D019 Fe3Ge in P63/mmc, (10-11) surface, 15.1 Å film; optPBE-vdW; WF 4.48 eV
Fe2Co in P-6m2, (11-20)-oriented surface, slab thickness = 3.6 Å; DFT-r2SCAN; WF 3.74 eV
MgCu5 in R32, (10-10) surface, 5.2 Å film; r2SCAN+rVV10; WF 4.14 eV
SrRuRhSi2 in I-4m2, (100) surface, 8.3 Å film; DFT-PBEsol; WF 4.01 eV